Calculations on HfCl4 adsorbed on a full inhibitor layer of dichlorodimethylsilane (bound by SiMe2Cl2 + H* → SiC2H6Cl* + HCl; 3.3 per nm²), less one molecule per cell, on amorphous HfO$_{2}$ with 6.7 OH per 100 Å² of surface (1.19 nm² supercell) with ωB97M-V//r2SCAN+rVV10 (remark: not checked against measurements; one patch of a glass that a learned potential made) yield a molecular adsorption energy (negative if bound) of -1.40 eV.